Simulation summary

[HSE06 with spin-orbit coupling where it matters, over all directions] sulvanite-type copper tantalum telluride: electron effective mass = 1.42 m_e
[r²SCAN+U, without spin-orbit coupling, over all directions] Tl₂CoMnO₆ (P2₁/c): electron effective mass = 0.30 m_e
[HSE06 with spin-orbit coupling where it matters, over all directions] MnAlSi (Fdd2) (remark: without spin-orbit coupling): electron effective mass = 0.46 m_e
[HSE06 with spin-orbit coupling where it matters, over all directions] trigermanium tetranitride (I4̄3d): electron effective mass = 0.25 m_e
[HSE06 with spin-orbit coupling where it matters, over all directions] ZnSi₂Se (R3m): electron effective mass = 0.30 m_e
[r²SCAN+rVV10, without spin-orbit coupling, over all directions] Si₈BC₈P (P3m1): electron effective mass = 0.36 m_e
[HSE06 with spin-orbit coupling where it matters, over all directions] CdIn3AsSe4 (R3m), carriers: electrons: electron effective mass = 0.17 m_e
[DFT (r2SCAN)] NaGa₃(SeO₄)₂F₆ (R3̄m): electron effective mass = 0.57 m_e
[HSE06 with spin-orbit coupling where it matters, over all directions] LiBaP (P6₃/mmc): electron effective mass = 0.43 m_e
[HSE06 with spin-orbit coupling where it matters, over all directions] Sb₂SeS₂ (Pnma), carriers: electrons: electron effective mass = 0.41 m_e
[HSE06 with spin-orbit coupling where it matters, over all directions] Mg₂TiS₄ (Imma): electron effective mass = 0.72 m_e
[HSE06 with spin-orbit coupling where it matters] LiGaGeO₄ (P4₁22): electron effective mass = 0.35 m_e
[HSE06 with spin-orbit coupling where it matters, over all directions] Pb2I3Cl (Pmn21), carriers: electrons: electron effective mass = 1.25 m_e
[r²SCAN, without spin-orbit coupling, over all directions] Ca3Al2Si3O12 (Ia-3d): electron effective mass = 0.64 m_e
[r²SCAN+rVV10, without spin-orbit coupling, over all directions] Mg2GeS4 (Fd-3m): electron effective mass = 0.19 m_e
[r²SCAN+D4, without spin-orbit coupling, over all directions] Si6As8Se3 (P31m): electron effective mass = 0.37 m_e
[r²SCAN, without spin-orbit coupling, over all directions] ScSnS₃ (C2/m): electron effective mass = 0.60 m_e
[HSE06 with spin-orbit coupling where it matters, over all directions] CuHg₂AlS₄ (I4̄): electron effective mass = 0.17 m_e
[HSE06 with spin-orbit coupling where it matters] GaSiSe (R3̄m), carriers: electrons: electron effective mass = 0.18 m_e
[HSE06 with spin-orbit coupling where it matters, over all directions] LaYZnGaGeAsO₂ (R3m): electron effective mass = 0.35 m_e
[r²SCAN+rVV10, without spin-orbit coupling, over all directions] ZnIn₂NF₅ (Pmn2₁): electron effective mass = 0.32 m_e
[r²SCAN, without spin-orbit coupling] calcium-ferrite-type CaGa2O4 (Pnma): electron effective mass = 0.33 m_e
[HSE06 with spin-orbit coupling where it matters] LiSr₆Al₆TaO₁₈ (R3̄), carriers: electrons: electron effective mass = 0.48 m_e
[HSE06 with spin-orbit coupling where it matters, over all directions] InGeSe (R-3m): electron effective mass = 0.08 m_e